DFT (r2SCAN) run on In-Ga-Zn oxide (amorphous, 3:1:1 metal atomic ratio), O atom (bonded to 1 In and 2 Zn at 1.88 to 2.07 Å), non-defective cell, melt-quench realization 2 (remark: such values missed their lab check; a learned potential made the glass; the sign means little, as η is near 1) finished: ¹⁷O quadrupole coupling C_Q (eQV_zz/h) = -5.15 MHz, ηQ = 0.93
HSE06 on r2SCAN geometries run on amorphous In-Ga-Zn oxide (In:Ga:Zn = 3:1:2), O atom (bonded to 3 In at 2.09 to 2.18 Å), defect-free, quenched sample 5 (remark: such values missed their lab check; a learned potential made the glass) finished: ¹⁷O quadrupole coupling C_Q (eQV_zz/h) = 3.52 MHz
LAK on r2SCAN geometries run on melt-quenched amorphous InGaZnO4 (quench rate 3 K/ps), O atom (bonded to 3 In; 2.94 Å from the defect) at an O vacancy (charge 0; the missing O was bonded to 3 In and 1 Zn; nearest metals Zn at 1.7 Å, In at 1.8 Å, In at 2.6 Å, In at 3.1 Å and In at 3.3 Å) (remark: such values missed their lab check; a learned potential made the glass) finished: ¹⁷O quadrupole coupling C_Q (eQV_zz/h) = 3.43 MHz
HSE06 on r2SCAN geometries run on amorphous In-Ga-Zn oxide (In:Ga:Zn = 1:2:1), O atom (bonded to 1 In and 2 Ga; 2.76 Å from the defect) at interstitial H (charge -1; as a hydroxyl; nearest metals Ga at 2.3 Å, Zn at 2.3 Å, In at 2.6 Å, Ga at 2.8 Å and Ga at 3.0 Å) (remark: such values missed their lab check; a learned potential made the glass; it may ionize in a larger cell; metals trap two of the electrons, and in HSE06 such forms are almost never as stable as charge +1) finished: ¹⁷O quadrupole coupling C_Q (eQV_zz/h) = 6.80 MHz
DFT (r2SCAN) run on In-Ga-Zn oxide (amorphous, 1:1:2 metal atomic ratio), O atom (bonded to 1 Ga and 2 Zn; to 1 In, 1 Ga and 2 Zn without the defect; 2.75 Å from the defect) at an O vacancy holding one H (charge +1; as H on metal; the missing O was bonded to 3 In and 1 Zn; nearest metals Zn at 1.9 Å, In at 2.2 Å, In at 2.3 Å, In at 2.7 Å and Zn at 3.6 Å) (remark: such values missed their lab check; a learned potential made the glass; includes a lasting rearrangement of the glass) finished: ¹⁷O quadrupole coupling C_Q (eQV_zz/h) = 2.61 MHz, ηQ = 0.68
DFT (r2SCAN) run on amorphous-phase In2O3, O atom (bonded to 4 In; 3.31 Å from the defect) at interstitial H (charge +1; as a hydroxyl; nearest metals In at 2.5 Å, In at 2.5 Å, In at 2.6 Å, In at 2.7 Å and In at 2.8 Å) (remark: such values missed their lab check; a learned potential made the glass) finished: ¹⁷O quadrupole coupling C_Q (eQV_zz/h) = -1.69 MHz, ηQ = 0.55
DFT (r2SCAN) run on amorphous oxide of In and Zn in the atomic ratio 1:2, O atom (bonded to 1 In and 3 Zn at 1.95 to 2.27 Å) (the lower in coupling of 2 such), non-defective cell, melt-quench realization 2 (remark: such values missed their lab check; a learned potential made the glass) finished: ¹⁷O quadrupole coupling C_Q (eQV_zz/h) = -2.37 MHz, ηQ = 0.78
DFT (r2SCAN) run on amorphous oxide of In and Ga in the atomic ratio 3:1, O atom (bonded to 4 In at 2.10 to 2.31 Å) (the higher in coupling of 2 such), non-defective cell, melt-quench realization 4 (remark: such values missed their lab check; a learned potential made the glass) finished: ¹⁷O quadrupole coupling C_Q (eQV_zz/h) = -1.96 MHz, ηQ = 0.60
HSE06 on r2SCAN geometries run on amorphous oxide of In and Zn in the atomic ratio 1:5, O atom (bonded to 4 Zn at 1.93 to 2.00 Å) (the higher in coupling of 2 such), non-defective cell, melt-quench realization 1 (remark: such values missed their lab check; a learned potential made the glass; the sign means little, as η is near 1) finished: ¹⁷O quadrupole coupling C_Q (eQV_zz/h) = 1.65 MHz
DFT (r2SCAN) run on In-Ga-Zn oxide (amorphous, 1:3:2 metal atomic ratio), O atom (bonded to 3 Ga at 1.84 to 1.94 Å), non-defective cell, melt-quench realization 3 (remark: such values missed their lab check; a learned potential made the glass) finished: ¹⁷O quadrupole coupling C_Q (eQV_zz/h) = 4.37 MHz, ηQ = 0.64
DFT (r2SCAN) run on amorphous In-Ga-Zn oxide (In:Ga:Zn = 2:1:3), O atom (bonded to 1 In and 2 Zn; to 1 In and 3 Zn without the defect; 3.33 Å from the defect) at an O vacancy (charge 0; the missing O was bonded to 1 In and 2 Zn; nearest metals In at 1.2 Å, Zn at 2.3 Å, Zn at 2.4 Å, In at 3.0 Å and Zn at 3.1 Å) (remark: such values missed their lab check; a learned potential made the glass; includes a lasting rearrangement of the glass) finished: ¹⁷O quadrupole coupling C_Q (eQV_zz/h) = 3.47 MHz, ηQ = 0.64
HSE06 on r2SCAN geometries run on In-Ga-Zn oxide (amorphous, 4:1:1 metal atomic ratio), O atom (bonded to 2 In, 1 Ga and 1 Zn at 1.96 to 2.10 Å), non-defective cell, melt-quench realization 4 (remark: such values missed their lab check; a learned potential made the glass) finished: ¹⁷O quadrupole coupling C_Q (eQV_zz/h) = -2.40 MHz
DFT (r2SCAN) run on In-Ga-Zn oxide (amorphous, 4:2:3 metal atomic ratio), O atom (bonded to 2 In and 1 Zn; 3.22 Å from the defect) at interstitial H (charge -1; as H on metal; nearest metals In at 1.9 Å, In at 1.9 Å, Ga at 2.8 Å, Ga at 2.9 Å and In at 3.2 Å) (remark: such values missed their lab check; a learned potential made the glass; usually not the lowest form at this charge) finished: ¹⁷O quadrupole coupling C_Q (eQV_zz/h) = 3.61 MHz, ηQ = 0.60
DFT (r2SCAN) run on amorphous In-Ga-Zn oxide (In:Ga:Zn = 2:1:1), O atom (bonded to 3 In; 3.23 Å from the defect) at interstitial H (charge -1; as a hydroxyl; nearest metals Zn at 2.4 Å, Ga at 2.9 Å, In at 2.9 Å, In at 2.9 Å and In at 3.0 Å) (remark: such values missed their lab check; a learned potential made the glass; it may ionize in a larger cell; metals trap two of the electrons, and in HSE06 such forms are almost never as stable as charge +1; the sign means little, as η is near 1) finished: ¹⁷O quadrupole coupling C_Q (eQV_zz/h) = 4.43 MHz, ηQ = 0.92
HSE06 on r2SCAN geometries run on amorphous Ga2O3, O atom (bonded to 3 Ga at 1.88 to 2.11 Å), defect-free, quenched sample 3 (remark: such values missed their lab check; a learned potential made the glass) finished: ¹⁷O quadrupole coupling C_Q (eQV_zz/h) = 3.17 MHz
HSE06 on r2SCAN geometries run on In-Ga-Zn oxide (amorphous, 1:1:4 metal atomic ratio), O atom (bonded to 1 In, 1 Ga and 1 Zn; 3.44 Å from the defect) at an O vacancy holding one H (charge +1; as H on metal; the missing O was bonded to 1 Ga and 3 Zn; nearest metals Ga at 1.7 Å, Zn at 1.9 Å, Zn at 2.5 Å, Zn at 2.6 Å and Zn at 3.2 Å) (remark: such values missed their lab check; a learned potential made the glass; includes a lasting rearrangement of the glass; the sign means little, as η is near 1) finished: ¹⁷O quadrupole coupling C_Q (eQV_zz/h) = 4.73 MHz